According to r²SCAN, C_i in Pt9UEr2 (space group #123) (remark: 4f moments left out) has an Eb of one added C atom of -1.25 eV, a ΔV_rel(C_i) of 10.5 Å3 and a M_tot(host cell + one C atom) − M_tot(host cell) of 3.54 μ_B.
At the r²SCAN level, a (101) slab of MnMoNbZr3Ge3 (space group #19) shows a work function of 3.8 eV.
According to HSE, Hf2Sr3O7 (space group #68) has a calculated band gap Eg of 5.8 eV.
According to r²SCAN, Al4Zr10Hf6C13S7 (space group #156) has a calculated density of 7.08 g/cc, an energy above the lowest-energy combination of other phases of 57 meV per atom, a cohesive energy (E_coh) of 6.92 eV per atom and an electronic DOS g(EF) of 0.24 per eV per atom.